Computed values

strontium gallium zirconium nitride SrGaZr2N4 in Cmcm, No. 63 by r2SCAN → Ga 4s orbital occupancy per atom 0.6, occupied Ga 4s band center relative to the Fermi level -9.38 eV, Ga 4p orbital occupancy per atom 1.0, occupied Ga 4p band center relative to the Fermi level -6.00 eV, Zr 4d orbital occupancy per atom 2.3, occupied Zr 4d band center relative to the Fermi level -4.62 eV
Cs2Cr2UO9(NO3)2 in P-1 by r2SCAN → U 5f orbital occupancy per atom 2.6, U 5f-band center vs. VBM (occupied states) -1.41 eV, N 2p orbital occupancy per atom 1.8, N 2p-band center vs. VBM (occupied states) -7.45 eV, O 2p orbital occupancy per atom 4.5, O 2p-band center vs. VBM (occupied states) -2.16 eV